Calculated properties

Formula	Symmetry	Method	Remark	Energy of mixing from La3NOS2 and La3NOSe2 in the C2/m structure [meV/atom]
La3NOSeS	Cm	HSE06	doubtful: it includes the strain energy of another functional's geometry	5.044